First-principles data

Crystal, Space group, Method, Result
Cd4SnGe2SiAs8, P1, r²SCAN+rVV10, theoretical density 5.49 g/cm^3; signed distance to the hull of all other phases (positive above) 2 meV atom⁻¹; atomization energy per atom 3.04 eV/atom
AsHf4Si3Te4, "Pmm2, No. 25", "phonons alone in r²SCAN, at 300 K", electron MFP at 300 K from r²SCAN 19.1 nm